Computed values

| Formula | Symmetry | System | Method | Remark | Result |
|---|---|---|---|---|---|
| Zn₂CdSSe₂ | I-4m2 | - | Stillinger-Weber (force field) | without LO-TO splitting | highest-frequency Γ mode without LO–TO splitting 424 cm^-1 |
| Mg-La-Zn-In compound MgLaZn₂In | I-4m2 | (100) slab, 8.8-Å-thick slab | PBEsol | doubtful | electronic density of states near the Fermi level (within about 0.2 eV) 0.678 states/eV per atom |